Calculated properties

Crystal; Symmetry; System; Functional; Remark; ΔE_f [eV/atom]; observed
Si4Ge2As3P3; -; two-dimensional structure; PET-OMAD-S (machine-learned potential); -; 0.0; -
MgSb2; P2_1/m; -; DFT-PBE; doubtful: it includes the strain energy of another functional's geometry; 0.0; -
yttrium orthoscandate (YScO3); R3c; -; DFT-PBEsol; -; -3.6; -
ordered Mg0.5Zn0.5O; R-3m; -; SevenNet-l3i5 (machine-learned potential); -; -2.0; -
Na2LiCu3Cl6; P31m; -; DFT-PBE; -; -1.1; -
Ga6N2As3Sb; Cm; -; DFT-r2SCAN; doubtful: it includes the strain energy of another functional's geometry; -0.1; -
Ta2NbMo4; Fmm2; -; DFT-PBE; -; -0.1; -
ScSbTe3; P2/m; -; DFT (LDA); -; -0.6; -
Co2Ag2Si3Ge; Pm; -; DFT-PBEsol; -; -0.2; -
MoSeTe; P3m1; -; DFT (LDA); doubtful: it includes the strain energy of another functional's geometry; -0.5; -
CrMoO6; P2_1/m; -; DFT-PBE; doubtful: it includes the strain energy of another functional's geometry; -1.7; -
orthorhombic-I zirconium oxide; -; -; SevenNet-l3i5 (machine-learned potential); -; -3.3; ZrO2 (phase not stated): formation enthalpy = -258.2 kcal/mol (298 K)